{"formula": "InGaPAs", "sg": "P3m1", "case": "-3% [0001] uniaxial strain", "xc": "HSE06@PBE", "calculated VBM–CBM gap [eV]": 0.84}